Formula & Symmetry & Case & Theory & Result \\
\hline
Sc2GeAs & Cmcm & - & DFT-r2SCAN & phonon-limited resistivity at 300 K along the most conductive direction (r2SCAN, with any spin-orbit correction) 22.24 μΩ cm \\
NbTiB$_2$ & Amm2, orthorhombic & - & DFT-r2SCAN & phonon-limited resistivity at 300 K along the most conductive direction (r2SCAN, with any spin-orbit correction) 7.35 μΩ cm \\
MgIn5S8 & R-3m & spin-orbit: if heavy & DFT-r2SCAN & phonon-limited resistivity at 300 K along the most conductive direction (r2SCAN, with any spin-orbit correction) 63.86 μΩ cm; r2SCAN electrical resistivity anisotropy ratio (max/min, including any SOC correction) 1.28; ρ$_{ph}$(77 K) from Ziman's formula (r2SCAN, with any SOC correction) 11.06 μΩ cm; temperature coefficient of the phonon-limited resistivity at 300 K (r2SCAN, with any spin-orbit correction) 0.373 % per K; Drude relaxation time at 300 K (r2SCAN, with any spin-orbit correction) 7.9 fs; unscreened plasma frequency ω$_p$ from the r²SCAN functional 2.89 eV \\
GaAgLi & P$\bar{6}$m2, hexagonal & spin-orbit: if heavy & DFT-r2SCAN & phonon-limited resistivity at 300 K along the most conductive direction (r2SCAN, with any spin-orbit correction) 13.60 μΩ cm; r2SCAN electrical resistivity anisotropy ratio (max/min, including any SOC correction) 1.27; ρ$_{ph}$(77 K) from Ziman's formula (r2SCAN, with any SOC correction) 2.87 μΩ cm; temperature coefficient of the phonon-limited resistivity at 300 K (r2SCAN, with any spin-orbit correction) 0.353 % per K; Drude relaxation time at 300 K (r2SCAN, with any spin-orbit correction) 6.9 fs; plasma energy ħω_p calculated with r2SCAN, including any SOC shift 6.94 eV \\
Rh$_2$LaSi$_2$ & I4/mmm, tetragonal & - & DFT-r2SCAN & phonon-limited resistivity at 300 K along the most conductive direction (r2SCAN, with any spin-orbit correction) 15.46 μΩ cm \\
ZrNi$_2$Ge & Pnma, orthorhombic & spin-orbit: if heavy & DFT-r2SCAN & phonon-limited resistivity at 300 K along the most conductive direction (r2SCAN, with any spin-orbit correction) 44.21 μΩ cm; r2SCAN electrical resistivity anisotropy ratio (max/min, including any SOC correction) 1.90; ρ$_{ph}$(77 K) from Ziman's formula (r2SCAN, with any SOC correction) 9.64 μΩ cm; temperature coefficient of the phonon-limited resistivity at 300 K 0.360 % per K; Drude relaxation time at 300 K (r2SCAN, with any spin-orbit correction) 11.3 fs; plasma energy ħω_p calculated with r2SCAN, including any SOC shift 2.72 eV \\
Ti$_2$Sc$_2$N$_3$ & C2/m, monoclinic & - & DFT-r2SCAN & phonon-limited resistivity at 300 K along the most conductive direction (r2SCAN, with any spin-orbit correction) 34.07 μΩ cm \\
Al$_2$Zn$_3$Ba & Cmcm, orthorhombic & - & DFT-r2SCAN & phonon-limited resistivity at 300 K along the most conductive direction (r2SCAN, with any spin-orbit correction) 27.77 μΩ cm \\
Ti$_4$C$_3$O & R$\bar{3}$m, rhombohedral & - & DFT-r2SCAN & phonon-limited resistivity at 300 K along the most conductive direction (r2SCAN, with any spin-orbit correction) 30.34 μΩ cm \\
Ti3GaC2 & P63/mmc & spin-orbit: if heavy & DFT-r2SCAN & phonon-limited resistivity at 300 K along the most conductive direction (r2SCAN, with any spin-orbit correction) 13.54 μΩ cm; r2SCAN electrical resistivity anisotropy ratio (max/min, including any SOC correction) 5.45; ρ$_{ph}$(77 K) from Ziman's formula (r2SCAN, with any SOC correction) 2.32 μΩ cm; temperature coefficient of the phonon-limited resistivity at 300 K (r2SCAN, with any spin-orbit correction) 0.415 % per K; Drude relaxation time at 300 K (r2SCAN, with any spin-orbit correction) 20.5 fs; plasma energy ħω_p calculated with r2SCAN, including any SOC shift 3.58 eV \\
GaSc$_4$S$_3$ & Cmmm, orthorhombic & spin-orbit: if heavy & DFT-r2SCAN & phonon-limited resistivity at 300 K along the most conductive direction (r2SCAN, with any spin-orbit correction) 26.32 μΩ cm; r2SCAN electrical resistivity anisotropy ratio (max/min, including any SOC correction) 1.41; ρ$_{ph}$(77 K) from Ziman's formula (r2SCAN, with any SOC correction) 3.48 μΩ cm; temperature coefficient of the phonon-limited resistivity at 300 K (r2SCAN, with any spin-orbit correction) 0.385 % per K; Drude scattering time τ at 300 K 11.0 fs; unscreened plasma frequency ω$_p$ from the r²SCAN functional 3.76 eV \\
RhMg$_2$Er$_2$ & I4/mmm, tetragonal & - & DFT-r2SCAN & phonon-limited resistivity at 300 K along the most conductive direction (r2SCAN, with any spin-orbit correction) 14.80 μΩ cm \\
Mg3FeAl9Si5 & P-62m & - & DFT-r2SCAN & phonon-limited resistivity at 300 K along the most conductive direction (r2SCAN, with any spin-orbit correction) 47.30 μΩ cm \\
CuBa & P6$_3$/mmc, hexagonal & - & DFT-r2SCAN & phonon-limited resistivity at 300 K along the most conductive direction (r2SCAN, with any spin-orbit correction) 31.48 μΩ cm \\
B31 RhSi & - & - & DFT-r2SCAN & phonon-limited resistivity at 300 K along the most conductive direction (r2SCAN, with any spin-orbit correction) 24.91 μΩ cm \\